Formula  Symmetry  Case  Functional  Remark  Result
beta-SiC  -  C vacancy, total magnetization (μB): 0 for q = +2, 1 for q = +1  HISS + one-dimensional multiphonon theory with HSE06 coupling  the carrier changes its orbital on the way; such values missed their lab check badly, and real capture can be far faster  direct multiphonon capture cross-section at 300 K (hole capture at charge +1) 2.8e-23 cm²
2H-WSe<sub>2</sub>  P6<sub>3</sub>/mmc, No. 194  Re substitutional on W, total magnetization (μB): 0 for q = +1, 1 for q = 0  r²SCAN + one-dimensional multiphonon theory with HSE06 coupling  from an extrapolated curve; other routes probably dominate; such values missed their lab check badly, and real capture can be far faster  direct multiphonon capture cross-section at 300 K (hole capture at charge 0) 1.4e-22 cm²
Ga1 In1 O4 Zn1  P2/m, No. 10  Hf-O pair (Hf<sub>In</sub>–O<sub>i</sub>), cation-ordered model, 6-fold O-coordinated In site, mean neighbour distance 2.19 Å, spin moment 1 μB at charge 0 and 0 μB at charge -1  r²SCAN + one-dimensional multiphonon theory with HSE06 coupling  one charge is never the lowest (negative U); other routes probably dominate; such values missed their lab check badly, and real capture can be far faster  direct multiphonon capture cross-section at 300 K (electron capture at charge 0) 1.3e-20 cm²
zincblende GaAs  -  Ga-vacancy pair (Ga<sub>As</sub>–V<sub>As</sub>), spin magnetic moments of 1 and 0 μB in charge states -2 and -3, respectively, metastable in charge state -2  HISS + one-dimensional multiphonon theory with HSE06 coupling  one charge is never the lowest (negative U); the same atoms are lower as another defect; such values missed their lab check badly, and real capture can be far faster  direct multiphonon capture cross-section at 300 K (electron capture at charge -2) 7.8e-20 cm²
α-quartz SiO2  P3221  Hf on Si's site next to interstitial Na, net spin 0 μB at charge +1 and 1 μB at charge 0  HSE06 + one-dimensional multiphonon theory  one charge is never the lowest (negative U); from an extrapolated curve; near or past the s-wave limit, so it only shows fast capture; such values missed their lab check badly, and real capture can be far faster  direct multiphonon capture cross-section at 300 K (electron capture at charge +1) 1e-12 cm²; direct multiphonon capture cross-section at 150 K (electron capture at charge +1) 1.2e-12 cm²; direct multiphonon capture cross-section at 450 K (electron capture at charge +1) 9.1e-13 cm²; direct multiphonon capture coefficient at 300 K (electron capture at charge +1) 1.7e-05 cm³/s; activation energy of the capture cross-section near 300 K (electron capture at charge +1) -0.01 eV
rhombohedral LaAlO<sub>3</sub>  R-3c, No. 167  Fe substitutional on Al, total magnetization (μB): 3 for q = +2, 2 for q = +1  HSE06 + one-dimensional multiphonon theory  the spin is unsure; such values missed their lab check badly, and real capture can be far faster  direct multiphonon capture cross-section at 300 K (hole capture at charge +1) 7.3e-18 cm²; direct multiphonon capture cross-section at 150 K (hole capture at charge +1) 2.7e-18 cm²; direct multiphonon capture cross-section at 450 K (hole capture at charge +1) 1.1e-17 cm²; direct multiphonon capture coefficient at 300 K (hole capture at charge +1) 5.2e-11 cm³/s; activation energy of the capture cross-section near 300 K (hole capture at charge +1) 0.03 eV
β-Ga<sub>2</sub>O<sub>3</sub>  -  Be substitutional on Ga, Ga site, CN = 4 (O), d<sub>avg</sub> = 1.84 Å, M = 1 μB (q = 0), 0 μB (q = -1)  DD-r²SCAN + one-dimensional multiphonon theory with HSE06 coupling  the carrier changes its orbital on the way; the host also self-traps holes; from an extrapolated curve; near or past the s-wave limit, so it only shows fast capture; such values missed their lab check badly, and real capture can be far faster  direct multiphonon capture cross-section at 300 K (hole capture at charge -1) 9.9e-13 cm²
monoclinic ZrO<sub>2</sub>  P2<sub>1</sub>/c, No. 14  Tc substitutional on Zr, total magnetization (μB): 3 for q = 0, 2 for q = -1  r²SCAN + one-dimensional multiphonon theory with HSE06 coupling  from an extrapolated curve; such values missed their lab check badly, and real capture can be far faster  direct multiphonon capture cross-section at 300 K (electron capture at charge 0) 4.2e-15 cm²
beta-Si3N4  P63/m  Mg on Si's site next to interstitial H, net spin 1 μB at charge -2 and 0 μB at charge -3  HSE06 + one-dimensional multiphonon theory  one charge is never the lowest (negative U); it has rearranged away from the named sites; the pair isn't bound at some charges; one vibration describes it poorly; from an extrapolated curve; other routes probably dominate; such values missed their lab check badly, and real capture can be far faster  direct multiphonon capture cross-section at 300 K (hole capture at charge -3) 4.3e-19 cm²; direct multiphonon capture cross-section at 150 K (hole capture at charge -3) 7.4e-19 cm²; direct multiphonon capture cross-section at 450 K (hole capture at charge -3) 4.2e-19 cm²; direct multiphonon capture coefficient at 300 K (hole capture at charge -3) 4.9e-12 cm³/s; activation energy of the capture cross-section near 300 K (hole capture at charge -3) -0.01 eV
α-Al<sub>2</sub>O<sub>3</sub>  -  C-H pair (C<sub>O</sub>–H<sub>i</sub>), spin magnetic moments of 1 and 0 μB in charge states +2 and +1, respectively, metastable in charge state +2  DD-r²SCAN + one-dimensional multiphonon theory with HSE06 coupling  one charge is never the lowest (negative U); such values missed their lab check badly, and real capture can be far faster  direct multiphonon capture cross-section at 300 K (hole capture at charge +1) 2.9e-20 cm²
B4 ZnO  -  N-vacancy pair (N<sub>O</sub>–V<sub>Zn</sub>), total magnetization (μB): 2 for q = -1, 1 for q = -2  HSE06 + one-dimensional multiphonon theory  one charge is never the lowest (negative U); the carrier changes its orbital on the way; such values missed their lab check badly, and real capture can be far faster  direct multiphonon capture cross-section at 300 K (electron capture at charge -1) 2.5e-18 cm²; direct multiphonon capture cross-section at 150 K (electron capture at charge -1) 8.2e-19 cm²; direct multiphonon capture cross-section at 450 K (electron capture at charge -1) 3.9e-18 cm²; direct multiphonon capture coefficient at 300 K (electron capture at charge -1) 6e-11 cm³/s; activation energy of the capture cross-section near 300 K (electron capture at charge -1) 0.03 eV
zincblende GaP  -  Cu substitutional on Ga, total magnetization (μB): 2 for q = 0, 1 for q = -1  r²SCAN + one-dimensional multiphonon theory with HSE06 coupling  from an extrapolated curve; other routes probably dominate; such values missed their lab check badly, and real capture can be far faster  direct multiphonon capture cross-section at 300 K (hole capture at charge -1) 7.3e-15 cm²
wurtzite AlN  P6<sub>3</sub>mc, No. 186  P substitutional on Al, total magnetization (μB): 0 for q = 0, 1 for q = -1  HISS + one-dimensional multiphonon theory with HSE06 coupling  one charge is never the lowest (negative U); the carrier changes its orbital on the way; from an extrapolated curve; such values missed their lab check badly, and real capture can be far faster  direct multiphonon capture cross-section at 300 K (electron capture at charge 0) 5.9e-16 cm²
hexagonal GaN  -  P-vacancy pair (P<sub>N</sub>–V<sub>Ga</sub>), total magnetization (μB): 0 for q = -1, 1 for q = -2  r²SCAN + one-dimensional multiphonon theory with HSE06 coupling  the same atoms are lower as another defect; such values missed their lab check badly, and real capture can be far faster  direct multiphonon capture cross-section at 300 K (electron capture at charge -1) 2.6e-19 cm²
tetragonal SrTiO3  I4/mcm  Ag on Ti's site, net spin 1 μB at charge 0 and 2 μB at charge -1  HISS + one-dimensional multiphonon theory with HSE06 coupling  one charge is never the lowest (negative U); the carrier changes its orbital on the way; depends on the cell's size; may include a distortion of the host itself; depends on where the coupling is taken; such values missed their lab check badly, and real capture can be far faster  direct multiphonon capture cross-section at 300 K (electron capture at charge 0) 5.7e-21 cm²
monoclinic HfO<sub>2</sub>  P2<sub>1</sub>/c, No. 14  Ti-H pair (Ti<sub>Hf</sub>–H<sub>i</sub>), spin magnetic moments of 0 and 1 μB in charge states +1 and 0, respectively, metastable in charge state +1  r²SCAN + one-dimensional multiphonon theory with HSE06 coupling  other routes probably dominate; such values missed their lab check badly, and real capture can be far faster  direct multiphonon capture cross-section at 300 K (electron capture at charge +1) 4.2e-15 cm²
alpha-Ge  -  Al-S pair (Al<sub>Ge</sub>–S<sub>Ge</sub>), total magnetization (μB): 0 for q = +1, 1 for q = 0  HISS + one-dimensional multiphonon theory with HSE06 coupling  from an extrapolated curve; other routes probably dominate; such values missed their lab check badly, and real capture can be far faster  direct multiphonon capture cross-section at 300 K (electron capture at charge +1) 7.5e-18 cm²
rutile (TiO<sub>2</sub>)  -  Re substitutional on Ti, spin magnetic moments of 2 and 3 μB in charge states +1 and 0, respectively, metastable in charge state +1  DD-r²SCAN + one-dimensional multiphonon theory with HSE06 coupling  the carrier changes its orbital on the way; depends on the cell's size; the host also self-traps holes; from an extrapolated curve; such values missed their lab check badly, and real capture can be far faster  direct multiphonon capture cross-section at 300 K (hole capture at charge 0) 2e-21 cm²
wurtzite BeO  -  Li substitutional on Be, total magnetization (μB): 1 for q = 0, 0 for q = -1  DD-r²SCAN + one-dimensional multiphonon theory with HSE06 coupling  from an extrapolated curve; near or past the s-wave limit, so it only shows fast capture; such values missed their lab check badly, and real capture can be far faster  direct multiphonon capture cross-section at 300 K (hole capture at charge -1) 9e-13 cm²
diamond cubic Si  Fd-3m, No. 227  Pt-Sb pair (Pt<sub>Si</sub>–Sb<sub>Si</sub>), total magnetization (μB): 1 for q = 0, 0 for q = -1  DD-r²SCAN + one-dimensional multiphonon theory with HSE06 coupling  the spin is unsure; the carrier changes its orbital on the way; from an extrapolated curve; such values missed their lab check badly, and real capture can be far faster  direct multiphonon capture cross-section at 300 K (electron capture at charge 0) 7.5e-16 cm²
sinoite (Si<sub>2</sub>N<sub>2</sub>O)  -  Bi substitutional on Si, total magnetization (μB): 0 for q = -1, 1 for q = -2  DD-r²SCAN + one-dimensional multiphonon theory with HSE06 coupling  it has rearranged away from the named sites; one charge is never the lowest (negative U); such values missed their lab check badly, and real capture can be far faster  direct multiphonon capture cross-section at 300 K (electron capture at charge -1) 1.8e-19 cm²
bixbyite In<sub>2</sub>O<sub>3</sub>  Ia-3, No. 206  Ga-vacancy pair (Ga<sub>In</sub>–V<sub>In</sub>), first In site 6-coordinate by O, mean 2.19 Å, second In site 6-coordinate by O, mean 2.19 Å, spin-only moments 1 μB (charge 0) and 0 μB (charge -1)  HSE06 + one-dimensional multiphonon theory  a lower electronic state was found; the host also self-traps holes; from an extrapolated curve; other routes probably dominate; near or past the s-wave limit, so it only shows fast capture; such values missed their lab check badly, and real capture can be far faster  direct multiphonon capture cross-section at 300 K (hole capture at charge -1) 2.9e-15 cm²; direct multiphonon capture cross-section at 450 K (hole capture at charge -1) 4.9e-15 cm²; direct multiphonon capture coefficient at 300 K (hole capture at charge -1) 1.5e-08 cm³/s; activation energy of the capture cross-section near 300 K (hole capture at charge -1) 0.03 eV
zincblende InP  -  Sb substitutional on In, total magnetization (μB): 1 for q = +1, 0 for q = 0  HSE06 + one-dimensional multiphonon theory  such values missed their lab check badly, and real capture can be far faster  direct multiphonon capture cross-section at 300 K (electron capture at charge +1) 3.2e-13 cm²; direct multiphonon capture cross-section at 150 K (electron capture at charge +1) 7.9e-13 cm²; direct multiphonon capture cross-section at 450 K (electron capture at charge +1) 1.8e-13 cm²; direct multiphonon capture coefficient at 300 K (electron capture at charge +1) 1.3e-05 cm³/s; activation energy of the capture cross-section near 300 K (electron capture at charge +1) -0.04 eV
Ca1 F2  Fm-3m, No. 225  Y substitutional on Ca, spin magnetic moments of 1 and 0 μB in charge states 0 and -1, respectively, metastable in charge state -1  DD-r²SCAN + one-dimensional multiphonon theory with HSE06 coupling  one charge is never the lowest (negative U); such values missed their lab check badly, and real capture can be far faster  direct multiphonon capture cross-section at 300 K (electron capture at charge 0) 8e-16 cm²
A-type La<sub>2</sub>O<sub>3</sub>  -  Ni substitutional on La, total magnetization (μB): 3 for q = 0, 2 for q = -1  r²SCAN + one-dimensional multiphonon theory with HSE06 coupling  the carrier changes its orbital on the way; from an extrapolated curve; such values missed their lab check badly, and real capture can be far faster  direct multiphonon capture cross-section at 300 K (electron capture at charge 0) 1.3e-22 cm²
zincblende Si<sub>0.5</sub>Ge<sub>0.5</sub>  -  Ir substitutional on Si, chemically ordered alloy, total spin moment of 1 μ_B in the 0 charge state and 0 μ_B in the -1 charge state  HISS + one-dimensional multiphonon theory with HSE06 coupling  the same atoms are lower as another defect; the spin is unsure; from an extrapolated curve; depends on where the coupling is taken; such values missed their lab check badly, and real capture can be far faster  direct multiphonon capture cross-section at 300 K (electron capture at charge 0) 2.1e-15 cm²
zinc-blende ZnS  F-43m  P on S's site, net spin 1 μB at charge +2 and 0 μB at charge +1  HSE06 + one-dimensional multiphonon theory  one charge is never the lowest (negative U); such values missed their lab check badly, and real capture can be far faster  direct multiphonon capture cross-section at 300 K (hole capture at charge +1) 2e-19 cm²; direct multiphonon capture cross-section at 150 K (hole capture at charge +1) 4.8e-22 cm²; direct multiphonon capture cross-section at 450 K (hole capture at charge +1) 1.9e-18 cm²; direct multiphonon capture coefficient at 300 K (hole capture at charge +1) 2.3e-12 cm³/s; activation energy of the capture cross-section near 300 K (hole capture at charge +1) 0.17 eV
CuAu-I ordered InGaAs2  P-4m2  Ag on Ga's site, net spin 1 μB at charge -1 and 0 μB at charge -2  HISS + one-dimensional multiphonon theory with HSE06 coupling  other routes probably dominate; such values missed their lab check badly, and real capture can be far faster  direct multiphonon capture cross-section at 300 K (electron capture at charge -1) 8.9e-21 cm²
rutile GeO2  P42/mnm  Os on Ge's site, net spin 0 μB at charge +2 and 1 μB at charge +1  HISS + one-dimensional multiphonon theory with HSE06 coupling  a lower electronic state was found; other routes probably dominate; such values missed their lab check badly, and real capture can be far faster  direct multiphonon capture cross-section at 300 K (hole capture at charge +1) 3.5e-23 cm²
tungstenite (WS<sub>2</sub>)  P6<sub>3</sub>/mmc, No. 194  H interstitial defect, total magnetization (μB): 1 for q = 0, 0 for q = -1  DD-r²SCAN + one-dimensional multiphonon theory with HSE06 coupling  from an extrapolated curve; such values missed their lab check badly, and real capture can be far faster  direct multiphonon capture cross-section at 300 K (electron capture at charge 0) 6.1e-16 cm²